DFT results

| Formula | Symmetry | Method | Elastic constant (C11) [GPa] | Elastic constant (C12) [GPa] | Elastic constant (C13) [GPa] | Elastic constant (C33) [GPa] | Elastic constant (C44) [GPa] | Elastic constant (C66) [GPa] |
|---|---|---|---|---|---|---|---|---|
| Mn2Pd9Au | #123 | DFT-r2SCAN | 207 | 149 | 144 | 208 | 76.9 | 82.9 |